DFT results

| Crystal | Case | Functional | Remark | Result |
|---|---|---|---|---|
| (0001) surface of AlN with three fluorine atoms for every four outermost aluminum atoms | surface N atom (bonded to 4 Al; 2.2 Å below the surface's top heavy atom; one of 7 alike) | r2SCAN ΔSCF on r2SCAN+rVV10 geometries | its lab check passed, but had no case like this; the slab has an unscreened polarization field | N 1s binding energy (referenced to the vacuum level, calibrated to one measured line) 403.39 eV; N 1s core-level shift from the substrate line (final-state part only) 0.01 eV |
| amorphous SiO2 surface at a coverage of 4.1 Si-CH3 groups per nm² | N atom (in a molecule with no bond to the surface; bonded to 2 C and Sn; one of 4 alike) of intact adsorbed Sn(NMe2)4, adsorbate coverage of 0.69 per nm² | r2SCAN ΔSCF on r2SCAN+rVV10 geometries | its lab check passed, but had no case like this; one small patch, and a learned potential made the glass | E_B(N 1s) (adsorbate-free surface E_vac = 0, calibrated to one experimental line) 402.77 eV |
| (0001) surface of β-Si3N4 with NH2 and NH coverages of 6.0 and 6.0 nm⁻² | N atom (in Cl2H2HfN; bonded to 2 H and Hf; accepting an H bond from N) of the adsorbed product of the step N-HfCl3* + NH3 → N-HfCl2(NH2)* + HCl (earlier: HfCl4 binds at N-H and loses Cl as HCl), adsorbate coverage of 0.67 per nm² | r2SCAN ΔSCF on r2SCAN+rVV10 geometries | its lab check passed, but had no case like this; the product may have lower forms | E_B(N 1s) (adsorbate-free surface E_vac = 0, calibrated to one experimental line) 401.16 eV; binding energy offset of the nitrogen 1s photoemission peak from the substrate's own peak 0.74 eV; N 1s initial-state shift vs. the substrate line 0.10 eV; N 1s core-level shift from the substrate line (final-state part only) 0.64 eV |
| TiN(001)–amorphous HfO2–TiN(001) junction with O added at an areal density of 5.2 nm⁻² | N atom (bonded to 1 Si at 1.74 Å and 3 Ti at 2.03 to 2.11 Å; bonded to the added Si; in the electrode's outer plane) at Si on Ti's site (0.9 Å outside the electrode's outer plane) in a stack | r2SCAN ΔSCF | atoms' shifts narrowly missed their lab check; one small model of the interface; the stack has a lower, rebuilt form; includes a wider rearrangement of the stack; atoms move off their sites | N 1s BE (vs. E_F, calibrated to one measured line) 396.17 eV; E_B(N 1s) − mean E_B(N 1s, defect-free electrode interior) -1.12 eV |
| bare, unpassivated (100) TiN | surface N atom (bonded to 5 Ti, and to Ti of the adsorbate; 0.1 Å above the adsorbate-free surface's top heavy atom) beside intact adsorbed TiCl4, adsorbate coverage of 0.86 per nm² | r2SCAN ΔSCF on r2SCAN+rVV10 geometries | its lab check passed, but had no case like this | N 1s BE (vs. E_F, one-point calibration to experiment) 397.64 eV; binding energy offset of the nitrogen 1s photoemission peak from the substrate's own peak 0.42 eV; N 1s initial-state shift vs. the substrate line 0.37 eV; N 1s core-level shift from the substrate line (final-state part only) 0.05 eV |
| CoSi2(111) without adsorbates, its outer trilayer consisting of one Co plane between two Si planes | N atom (in C3H10AlN; bonded to 3 C and Al) of reacted AlH3(NMe3) (split into C3H11AlN (on Co and Si) and H (on Co)), adsorbate coverage of 0.91 per nm² | r2SCAN ΔSCF on r2SCAN+rVV10 geometries | its lab check passed, but had no case like this; other products may be lower; the hole is probably overscreened in this small cell | N 1s BE (vs. E_F, one-point calibration to experiment) 401.34 eV |
| hydroxylated monoclinic HfO2(-111) surface (2.3 terminal OH/nm², 2.3 bridging OH/nm²) | N atom (in C2H7HfNO; bonded to 2 C and Hf, and to Hf of the surface) of the adsorbed product of the step (O)2Hf(NMe2)2* + H2O → (O)2Hf(NMe2)(OH)* + HNMe2 (earlier: Hf(NMe2)4 binds at O-H and loses NMe2 as HNMe2, then the grafted group loses NMe2 as HNMe2 to another O-H), adsorbate coverage of 0.76 per nm² | r2SCAN ΔSCF on r2SCAN+rVV10 geometries | its lab check passed, but had no case like this; the product may have lower forms | E_B(N 1s) (adsorbate-free surface E_vac = 0, calibrated to one experimental line) 403.23 eV |
| GaN/Si3N4 heterostructure formed on the polar surfaces of GaN | mean line of the regular N atoms inside the amorphous Si3N4 in a stack | HSE06 ΔSCF | one small model of the interface; includes this model's interface dipole | N 1s core-level binding energy with respect to the valence band maximum of GaN, calibrated against one experimental line 395.39 eV |
| amorphous InGaZnO4 bearing 6.9 OH groups per square nanometer | N atom (in C6H18HfN3; bonded to 2 C and Hf; one of 2 alike) of the adsorbed product of the step O-H* + Hf(NMe2)4 → O-Hf(NMe2)3* + HNMe2, adsorbate coverage of 0.86 per nm² | PBEsol ΔSCF on r2SCAN+rVV10 geometries | its lab check passed, but had no case like this; one small patch, and a learned potential made the glass; the surface is metastable, as it has a lower form; the product may have lower forms | E_B(N 1s) (adsorbate-free surface E_vac = 0, calibrated to one experimental line) 402.52 eV |
| clean Ir(111) surface | N atom (bonded to H, and to 3 Ir of the surface) of intact adsorbed NH, adsorbate coverage of 0.98 per nm² | PBEsol ΔSCF on r2SCAN+rVV10 geometries | - | N 1s BE (vs. E_F, one-point calibration to experiment) 398.30 eV |
| clean monoclinic ZrO2(-111) surface | N atom (bonded to 2 C and Hf, and to Zr of the surface; one of 2 alike) of intact adsorbed Hf(NEtMe)4, adsorbate coverage of 0.75 per nm² | PBEsol ΔSCF on r2SCAN+rVV10 geometries | its lab check passed, but had no case like this | E_B(N 1s) (adsorbate-free surface E_vac = 0, calibrated to one experimental line) 402.70 eV |